When a Cl atom (in Cl3Hf; bonded to Hf; accepting an H bond from O) of reacted HfCl4 (split into Cl3Hf (on O and Y) and Cl (on Y)) on hydroxylated bixbyite Y<sub>2</sub>O<sub>3</sub>(111) surface with 3.1 bridging OH groups per nm² (coverage 0.52 × 10¹⁴ cm⁻²) is calculated with r2SCAN+rVV10 (remark: other products may be lower), the bond length Cl-Hf is 2.48 Å, the hydrogen-bond length from H to its acceptor (accepted from O) is 2.33 Å and the height above the adsorbate-free surface's top heavy atom is 2.1 Å.